Calculated properties

crystal, symmetry, system, functional, result
FrCuO (100), Cmcm, 12.2 Å slab, HISS+SOC, ionization potential 3.32 eV
Ti2MoAl5, P4/mmm, "zirconium-on-titanium substitution (site 2 of 2), 1 out of 8", DFT (PBEsol), substitution energy 0.09 eV